Calculated properties

rearrangement cyclo[C(CH3)(NCH3)N(CH3)SiH]* → SiHN(C(CH3)(NCH3))(CH3)* on Ni (111) by harmonic transition-state theory on r²SCAN+rVV10//rev-vdW-DF2 (remark: the same calculation in rev-vdW-DF2 missed its lab check on barriers) -> log10(k_f/s⁻¹) at 200 °C 8.9, log10(k_f/s⁻¹) at 300 °C 9.5, log10(k_f/s⁻¹) at 400 °C 9.9, log10 k_r (s⁻¹) for the reverse reaction at 300 °C 3.3
beta-gallium(III) oxide [C2/m], C_O-Si_Ga associate, charge 0, at a 3-fold site of O and a 4-fold site of Ga, C1 symmetry, local vibrational mode: the 3rd highest of 4 by PBEsol at r²SCAN's lattice (remark: its lab check passed, but had no case like this; may lie within the host's longitudinal optical band) -> harmonic frequency ω 818 cm^-1
ZB gallium(III) arsenide, Sc_Ga-V_Ga associate, in the most stable geometry along its diffusion pathway by DFT-r2SCAN (remark: a rival form or path lies close; an unsure charge correction; this method missed its lab check) -> relaxation volume in charge state -3 with the Fermi level at the valence band maximum -2.4 Å^3, V_rel (q = -3, E_F = CBM) -55.6 Å^3
one Se atom on a free-standing h-BN sheet, one layer thick, with a 21.8° tilt boundary of pentagonal and heptagonal rings containing B–B bonds, relaxed defect not equivalent on both faces, the upper face chosen by convention by rev-vdW-DF2 on r²SCAN+rVV10 geometries (remark: r2SCAN+rVV10 missed the one such barrier measured; bonds of the sheet break open; the atom probably desorbs more easily than it passes; partly strain, at r2SCAN+rVV10's lattice constant) -> penetration barrier from the landing site, approaching from above 5.44 eV, barrier to pass through the sheet from where it lands, from below 4.44 eV
amorphous AlF3, ligand transfer F* + B(CH3)3 → CH3* + BF(CH3)2, which hands CH3 to a top Al atom (originally bonded to 5 F), 1.39 nm² cell by r²SCAN+rVV10 (remark: not checked against measurements; one site of one small amorphous model) -> pre-reaction adsorption energy, negative for a bound state -0.64 eV, reaction energy ΔE = E(separated products) − E(separated reactants) 0.31 eV, reaction energy to the adsorbed products, referenced to the separated reactants, excluding desorption -0.09 eV, energy change on desorption of the gaseous product 0.40 eV
orthorhombic disilicon dinitride oxide (Si2N2O) [Cmc2_1], P_Si-P_Si associate, most stable configuration of each charge state by DFT-r2SCAN (remark: the pair may not be bound; not checked against measurements) -> transition level ε(+2/0) measured from the VBM 2.60 eV, pressure coefficient of the energy separation from the VBM up to the (+2/0) level 49 meV/GPa, pressure coefficient of E_C − ε(+2/0) 18 meV/GPa
H-covered Si(001)-2×1, reaction SiCl4(g) + H* → SiCl3* + HCl(g) (exchange with a surface group; the two bonds swap partners) at a surface Si atom, 2.36 nm² cell by transition-state theory on RPBE//r²SCAN+rVV10 (remark: not checked against measurements; another reaction may be faster) -> log10 r (r in s⁻¹ per free site), from the gas phase at 1 Torr and 400 °C -18.2, log10 r (r in s⁻¹ per free site), from the gas phase at 1 Torr and 600 °C -13.4, log10 r (r in s⁻¹ per free site), from the gas phase at 1 Torr and 800 °C -10.3, log10 r (r in s⁻¹ per free site), from the gas phase at 1 Torr and 1000 °C -8.2
orthorhombic ordered Mg0.5Zn0.5O [Pmc2_1], Pb_Mg, ordered alloy by G0W0 from r²SCAN + r²SCAN relaxation energies (remark: spin-orbit coupling matters here, and is left out; an unsure finite-size correction; the host's gap may be too narrow; not converged with the cell's size; not checked against measurements) -> transition level ε(+2/+1) measured from the VBM 1.75 eV
α-cristobalite SiO2(101) slab bearing 4.9 single silanols (≡Si-OH) per square nanometer of surface, band of the torsion of OH bonded to Si (one mode per cell) at the reacting site before the step Hf-O-H* + InMe3 → Hf-O-InMe2* + CH4 (earlier: HfCl4 binds at O-H and loses Cl as HCl, then H2O replaces the grafted group's Cl with OH, releasing HCl (three times)), cell area 1.6 nm² by r²SCAN+rVV10 (remark: not checked against measurements) -> infrared intensity per cell for polarization perpendicular to the surface 24 km/mol
amorphous HfO2 with 6.7 F per nm², O atom (bonded to H and C; donating an H bond to F) of intact adsorbed HCOOH, coverage 0.84 per nm² by r²SCAN+rVV10 (remark: one small patch, and a learned potential made the glass; the surface is metastable, as it has a lower form; at best metastable, as a reacted form is lower; a bond of the surface opens) -> r(O-H) 1.03 angstrom, r(O-C) 1.27 angstrom, H···F distance of the donated hydrogen bond 1.44 angstrom, Δz above the uppermost heavy atom of the adsorbate-free surface 0.4 angstrom
luzonite Ga3AlAs4 [P-43m], Au on Al's site, an ordered alloy by G0W0 from r²SCAN + r²SCAN relaxation energies (remark: not converged with the cell's size; spin-orbit coupling matters here, and is left out; less sure for a partly filled d or f shell; a lower state may be missing; not checked against measurements) -> transition level ε(0/-1) measured from the VBM 0.55 eV
rutile TiO2 supercell (8 formula units) containing 1 oxygen vacancy and 2 Al substituting for Ti, lowest arrangement found, (110) film strained 50% of the way to the lattice of RuO2, space group Cm by r²SCAN+rVV10 (remark: not checked against measurements; the film keeps a shear from its dopants' order) -> in-plane epitaxial strain applied through basal lattice constant a (positive for tension) -0.75 %, in-plane epitaxial strain applied through c (positive for tension) 2.58 %
tetragonal niobium trialuminide (NbAl3) [I4/mmm], Hf_Al, energetically preferred site among the inequivalent ones by RPBE on r²SCAN geometries (remark: not checked against measurements) -> Hf impurity formation energy, referenced to bulk Hf and bulk Al 0.86 eV
α-aluminum oxide [R-3c], Cl_O-La_Al associate, charge 0, spin 1/2, about C1 symmetry, nucleus: La with 8 O at 2.16 to 2.81 Å and 1 Cl at 2.61 Å, part of the defect and with the most spin by DFT-HSE06 (remark: this charge is never the stable one; the isotropic part lacks core polarization) -> smallest-magnitude principal value of the ¹³⁹La hyperfine tensor 43.4 MHz, ¹³⁹La A-tensor principal component (intermediate in magnitude) 51.0 MHz, principal ¹³⁹La hyperfine coupling of largest magnitude 110 MHz
β-Si3N4(0001) with 6.0 NH2 and 6.0 NH per nm², etch step (*N)2(*NH)Si(CF3) + HF(g) + H2O(g) → (*N)2SiF(CF3) + *NH2 + H2O(g) (HF breaking the Si-N back bond (to *NH), with H2O as the proton's relay), 1.50 nm² cell by r²SCAN+rVV10 (remark: the path runs on past a lower adduct) -> position of the slab's highest occupied electronic level after the step and loss of any gaseous product (vacuum level set to zero) -4.76 eV, E_LUMO − E_vac of the slab (after the step, any gaseous product desorbed) -0.77 eV, Δμ per cell along the outward normal (final minus initial surface, any gaseous product removed) -0.11 e Å
single Na adatom on clean tetragonal W2N(001) (β-Mo2N structure) by transition-state theory on RPBE with rev-vdW-DF2's prefactor (remark: the same calculation in r2SCAN+rVV10 missed its lab check on barriers; the surface is metastable, as it has a lower form; only a scale, as the barrier is under 3 kT) -> Γ_hop per path in the easiest direction at 250 °C 1.2e+11 s⁻¹, Γ_hop per path in the easiest direction at 400 °C 2.3e+11 s⁻¹
oxygen-vacancy–nitrogen complex near the interface of amorphous-SiO2-capped monolayer MoS2, 1.8 Å from interface 1 on the amorphous SiO2 side by HISS (remark: one site in one model; includes a wider rearrangement of the stack; not checked against measurements) -> binding energy (positive if bound) relative to a free N atom, Fermi level at the VBM of monolayer MoS2 4.57 eV
HfSiO4 [I41/amd], Bi on Si's site by DD-RSH-CAM -> nearest-neighbor Bi-O distance (charge state +1) 1.90 angstrom, Bi dopant offset from the lattice site at q = +1 0.02 angstrom, nearest-neighbor Bi-O distance (charge state 0) 1.99 angstrom, Bi dopant offset from the lattice site at q = 0 0.43 angstrom, nearest-neighbor Bi-O distance (charge state -1) 2.06 angstrom, Bi dopant offset from the lattice site at q = -1 0.56 angstrom
the aqueous cleavage of the W-O bond of WO2(OH)-OWO2OH (a cluster model of WO3) by OH⁻, 3 further explicit waters, etchant at 1 mol/L, hydrolysis by ωB97M-V/SMD//B3LYP-D4 (remark: this method missed its lab check; the change with temperature is unreliable; the vibrations don't confirm a saddle; the metal has fewer neighbors than in many solids, so may react far more easily than its film; the metal may hold too few waters; ωB97M-V's barriers on metals are below measured ones; forms with a further bridge, which can be much lower, were left out) -> free energy of activation ΔG_act (80 °C, max. rise from reactants or any prior minimum) 35.6 kJ/mol, log10 of the reaction rate per bond in 1/s from the Eyring equation at 80 °C with 1 M etchant 7.6
amorphous phase of In-Ga-Zn-O with 2:1:2 cation stoichiometry, O atom (bonded to 2 In, 1 Ga and 1 Zn; 3.46 Å from the defect) at an O vacancy holding two H (charge 0; as two H on metals; the missing O was bonded to 3 In and 1 Zn; nearest metals In at 2.0 Å, Zn at 2.1 Å, In at 2.2 Å, In at 2.3 Å and Zn at 3.6 Å) by DFT-r2SCAN (remark: not checked against measurements; a learned potential made the glass; with the core hole its sign may differ) -> initial-state oxygen 1s core-electron binding energy minus its mean value in the film without defects -0.28 eV, O 1s binding energy shift in the initial-state approximation, relative to the same atom without the defect -0.04 eV
hydroxylated MgO(111), with 13.1 bridging OH per nm², recoil ejection of OH from the surface, 6.9 eV of recoil energy imparted along the outward normal to the entire OH moiety, attached via 3 O–Mg bonds with its O lying 0.96 Å beneath the topmost atom, 0.91 nm² simulation cell, 0 K, single run by r²SCAN molecular dynamics (remark: the fragment may still share charge with the slab where its flight was stopped) -> maximum attractive force on the departing OH 2.47 eV/Å, Δz(OH) at peak force 0.63 angstrom, angle between the OH velocity and the surface normal at the moment of escape 0 °, parallel kinetic energy E_∥ of OH on clearing the surface 0.00 eV, kinetic energy of OH in its center-of-mass frame as it clears the surface 0.00 eV, slab KE as the OH fragment clears the surface 0.51 eV
complex of GeCl2(CH2CH3)2 with Zn(C2H5)Cl formed when GeCl3CH2CH3 and Zn(C2H5)2 exchange ligands in the gas phase, calculated as a singlet by ωB97X-D3(BJ) -> Zn–Cl distance (bond formed in the reaction) 2.15 angstrom, Mayer bond index of the Zn-Cl bond that the reaction creates 0.94
H_i near the interfaces of the Hf0.5Zr0.5O2/SiO2/Si(001) stack, 2.3 Å into a-Hf0.5Zr0.5O2 from interface 2 (first SiO2-Hf0.5Zr0.5O2 interface), bonded to 1 O for q = +1, to 2 Hf for q = -1 by TASK (remark: one site in one model; shallow levels aren't counted; includes a wider rearrangement of the stack) -> stable charge state q for E_F = E_V (Si) 1 e, equilibrium defect charge for the Fermi level at E_C of Si -1 e
reaction SiH2Cl2* → SiH2Cl* + Cl* on Si-terminated PtSi(011) (axes b < a < c) precovered with 6.3 Cl per nm², surface cell area 1.58 nm² by harmonic transition-state theory on RPBE//rev-vdW-DF2 (remark: the layer rearranges into a higher form than its reference, and a lower one may exist; the surface itself rearranges; the barrier may be too high, as the path starts above the reactants' lowest state) -> log10 of the site-normalized backward rate constant in s⁻¹ at unit coverages, 300 °C -1.1
(100) surface of HfF4, reaction Hf* + 4 F* + en(g) → Hf vacancy + HfF4(en)(g) (en = ethylenediamine) at a top Hf atom (originally bonded to 6 F), 1.52 nm² surface cell by ωB97M-V//r²SCAN+rVV10 (remark: not checked against measurements) -> ΔE_rxn per atom removed (overall reaction) 1.65 eV
*Al(CH3)2Cl2 + *RuCl3 → *Ru(CH3)Cl3 + *Al(CH3)Cl2 on the mixed Al/Ru-terminated RuAl(110) surface by harmonic transition-state theory on RPBE//rev-vdW-DF2 (remark: a bond is so stretched that an adsorbate may be little more than its pieces; close to its periodic image, so may depend on the cell's size; only an estimate, as no saddle converged) -> log10 of the forward rate constant in site⁻¹ s⁻¹ at 200 °C and unit coverages 10.0, log10 of the forward rate constant in site⁻¹ s⁻¹ at 300 °C and unit coverages 10.3, log10 of the forward rate constant in site⁻¹ s⁻¹ at 400 °C and unit coverages 10.5
cubic RuTi [Pm-3m], vacancy-mediated migration of Sb, on the Ru sublattice, in a pair with one Ru vacancy by PBEsol on r²SCAN geometries (remark: the same calculation in r2SCAN missed its lab check; a structure wasn't relaxed in its final electronic state; an upper bound) -> activation energy of diffusion at a fixed vacancy concentration 3.94 eV
step AlH(CH3)2I* + Cu* -> Al(CH3)2I* + CuH* over Al/Cu-terminated η2-CuAl(001), axes b < c < a by rev-vdW-DF2 (remark: the saddle is only one stage's, and another may be higher; the barrier may be too low, as DFT didn't follow the whole path; DFT didn't follow the whole path) -> length of the breaking Al-H bond in the transition state 2.16 angstrom, TS H···Cu distance (bond formation) 1.69 angstrom, magnitude of the TS imaginary frequency with the slab atoms held fixed 74 cm^-1, q_ads(TS), net Bader charge -0.96 e, ZPE difference between transition state and initial state -0.01 eV
bilayer of MoSiGeN4 (N-Si-N-Mo-N-Ge-N from the bottom) on WSi2N4 in AbBcBbA BaAcAaB stacking, stacking order: bottom → top, anions: uppercase, in-plane lattices: strained to match by r²SCAN+rVV10 (remark: not checked against measurements) -> E_v(Γ) vs. top-surface vacuum level -5.701 eV, VBM weight on layer 1 from the bottom 96 %, VBM weight on layer 2 from the bottom 4 %, E_CBM(K) − E_vac (top side) -4.265 eV, layer-projected weight of the conduction band minimum (CBM) on layer 1 from the bottom 0.00 %, layer-projected weight of the conduction band minimum (CBM) on layer 2 from the bottom 100 %
gaseous SO(OH), name: hydroxooxosulfur by binary-encounter-Bethe (BEB) theory on Hartree-Fock orbitals with an ωB97M-V threshold (remark: this method missed its lab check) -> maximum total electron-impact ionization cross section 5.79 Å²
the aqueous cleavage of the Si-Si bond of SiH(SiH3)2-SiH3 (a cluster model of silicon) by water, 4 further explicit waters, in pure water, direct path with no adduct by ωB97M-V/SMD//B3LYP-D4 (remark: this method missed its lab check) -> Gibbs free energy of association of the separated reactants into the reactant complex at 25 °C 25.2 kJ/mol, ΔG_TS (relative to separated reactants, Si-O formation, Si-Si cleavage, H transfer, T = 25 °C) 147.0 kJ/mol, relative free energy of the product complex (PC) at 25 °C, with the sum of the isolated reactants set to zero -30.8 kJ/mol
orthorhombic nickel monosilicide (NiSi) [Pnma], migration of the C interstitial by PBEsol on rescaled r²SCAN geometries (remark: not checked against measurements; one hop wasn't confirmed by a DFT saddle, so a barrier may be higher; reaching this path from the most stable site may cost more) -> activation barrier for 3D migration neglecting zero-point vibrational energy 0.93 eV, 3D diffusion barrier with r2SCAN zero-point correction 0.90 eV